DFT results

| crystal | system | method | remark | initial-state Zn 1s core-level shift (CLS) from the mean Zn binding energy in the defect-free film [eV] | initial-state Zn 1s core-level binding energy shift relative to the same atom in the defect-free structure [eV] |
|---|---|---|---|---|---|
| InGaZnO4 (amorphous, quench rate = 3 K/ps) | Zn atom (bonded to 4 O; 3.79 Å from the defect) at an O vacancy holding one H (charge -1; as H on metal; the missing O was bonded to 3 Ga; nearest metals Ga at 1.9 Å, Ga at 2.4 Å, Ga at 2.5 Å, Ga at 2.7 Å and Zn at 3.4 Å) | r²SCAN | not checked against measurements; a learned potential made the glass; it may ionize in a larger cell; metals trap two of the electrons, and in HSE06 such forms are almost never as stable as charge +1; without the cell's charged background, about 0.2 eV higher per unit of positive charge; with the core hole its sign may differ | -0.10 | 0.09 |
| amorphous InGaZnO_x (In/Ga/Zn molar ratio 1/1/2) | Zn atom (bonded to 3 O and 1 H; to 4 O without the defect; 1.69 Å from the defect) at an O vacancy holding one H (charge -1; as H on metal; the missing O was bonded to 1 In, 1 Ga and 2 Zn; nearest metals Zn at 1.9 Å, Zn at 1.9 Å, In at 2.5 Å, Ga at 2.9 Å and In at 3.4 Å) | r²SCAN | not checked against measurements; a learned potential made the glass; it may ionize in a larger cell; metals trap two of the electrons, and in HSE06 such forms are almost never as stable as charge +1; includes a lasting rearrangement of the glass; without the cell's charged background, about 0.2 eV higher per unit of positive charge; with the core hole its sign may differ | 0.65 | 0.69 |
| amorphous InGaZnO_x (In/Ga/Zn molar ratio 1/3/6) | Zn atom (bonded to 4 O; 3.80 Å from the defect) at interstitial H (charge -1; as H on metal; nearest metals Ga at 1.6 Å, Zn at 2.0 Å, Zn at 2.1 Å, Zn at 3.2 Å and Zn at 3.3 Å) | r²SCAN | not checked against measurements; a learned potential made the glass; usually not the lowest form at this charge; without the cell's charged background, about 0.2 eV higher per unit of positive charge; with the core hole its sign may differ | -0.36 | -0.24 |